DFT results

Al4InP3As2 (11-20) (space group R3m, no. 160) (8.0 Å thick film) was studied in PBE+D3(BJ), where its electron affinity equals 4.01 eV.
silicon (100) (space group C2/m, no. 12) (10.4 Å film with H-terminated surfaces) was studied in HSE06@PBE, where its electron affinity equals 3.46 eV.
GaInAsSb (11-20) (space group R3m, no. 160) (4.3 Å thick film) was studied in LDA, where its electron affinity equals 3.94 eV.
Within WC, a 2D sheet of BiSbTe3 is found to have an electron affinity of 4.49 eV.
A 2D sheet of TiSSe (space group P63mc, no. 186) (3-layer) was studied in r²SCAN (remark: doubtful), where its electron affinity equals 5.93 eV.
Within rev-vdW-DF2, a 2D sheet of 1T-platinum disulfide (space group P-3m1, no. 164) (1L nanosheet) is found to have an electron affinity of 4.78 eV.
Within r²SCAN, the (010) surface of Sr3P4 (space group Fdd2) (8.6 Å film) is found to have an electron affinity of 1.98 eV.
In experiments on Ga2O3 (C2/m), the electron affinity is 4 eV (approximate). Within LDA, corundum-type gallium oxide (0001) (11.2 Å thick film) is found to have an electron affinity of 4.40 eV.
Within LDA, the (111) surface of cubic Ag2O (space group Pn-3m) (11.1 Å film) is found to have an electron affinity of 5.26 eV.
Within LDA, a 2D sheet of Sb2SSeTe (space group R3m, no. 160) (1L nanosheet) (remark: doubtful) is found to have an electron affinity of 4.84 eV.
Within PBE, magnesium acetylide (001) (space group I4/mmm, no. 139) (8.4 Å thick film) is found to have an electron affinity of 4.25 eV.
Within LDA, ordered Sn0.5Ge0.5 (10-10) (space group P63mc, no. 186) (3.7 Å film with H-terminated surfaces) is found to have an electron affinity of 3.72 eV.